DFT results

With B3LYP-D4/C-PCM, we obtain for transition state 2 of the GaCl₂(H₂O)-SbH₂ + OH⁻ reaction in aqueous solution (Ga–Sb scission, cluster model of GaSb) (3 further explicit waters, etchant at 1 mol/L, hydrolysis; at this point: H transfer) a d(Ga–Sb) for the bond to the leaving group of 4.402 angstrom and a magnitude of the imaginary vibrational frequency of 1271 1/cm.